Crystal & Symmetry & Case & Functional & Result \\
\hline
PbRu$_2$S$_6$ & P$\bar{3}$1m, trigonal & - & DFT (r2SCAN) & a 6.540 angstrom; c 4.582 angstrom; calculated density 5.888 g/cc; average distance from each atom to its closest neighbor 2.417 angstrom \\
orthorhombic inverse perovskite OSiSr$_3$ & - & (001)-plane biaxial strain: -2.4% & DFT (r2SCAN) & hole effective mass (harmonic mean over directions) 0.168 m₀; energy difference ΔE with respect to the unstrained lattice 9.836 meV per atom; average in-plane stress (tensile positive) -2.570 GPa \\